DFT results

When HfCoZn (Cmcm) (+0.75% uniaxial strain along [100]) is calculated with PBEsol (remark: without LO-TO splitting), the highest optical phonon frequency at Γ is 266 cm-1. When ordered Sn0.5Ge0.2Si0.3 (R3m) is calculated with PET-OMAD-S (machine-learned potential) (remark: without LO-TO splitting), the highest optical phonon frequency at Γ is 375 cm-1. We ran PET-OMat-S (machine-learned potential) on Mo2Nb5V (C2) (-1.5% uniaxial strain along [100]) (remark: without LO-TO splitting) and found that its highest optical phonon frequency at Γ is 242 cm-1. We ran r2SCAN+D3(BJ) on Se3TaTeW (P3m1) (+1.5% shear strain between [0001] and [1-100]) (remark: without LO-TO splitting) and found that its highest optical phonon frequency at Γ is 294 cm-1. When niobium monohydride (NbH) (Cccm) is calculated with PBEsol (remark: without LO-TO splitting), the highest optical phonon frequency at Γ is 1528 cm-1. When LiLuNiSn (F-43m) is calculated with SevenNet-l3i5 (machine-learned potential) (remark: without LO-TO splitting), the highest optical phonon frequency at Γ is 369 cm-1. We ran r²SCAN on Hf2Si2SeS (P4mm) (remark: without LO-TO splitting) and found that its highest optical phonon frequency at Γ is 340 cm-1. We ran r²SCAN on Cd2SSe2Sn (P3m1) (remark: without LO-TO splitting) and found that its highest optical phonon frequency at Γ is 223 cm-1. We ran PBEsol on Al2NbRu4Ti (P4/mmm) (remark: without LO-TO splitting) and found that its highest optical phonon frequency at Γ is 366 cm-1. We ran PBEsol on fluorite-type PtSn2 (+2.4% biaxial strain in the (110) plane, other dimensions held) (remark: without LO-TO splitting) and found that its highest optical phonon frequency at Γ is 133 cm-1. When Pb5SrTe6 (C2/m) (+4.5% biaxial strain in the (010) plane) is calculated with r²SCAN (remark: without LO-TO splitting), the highest optical phonon frequency at Γ is 116 cm-1. When AsLaMgO (P4/nmm) is calculated with PBEsol (remark: without LO-TO splitting), the highest optical phonon frequency at Γ is 414 cm-1.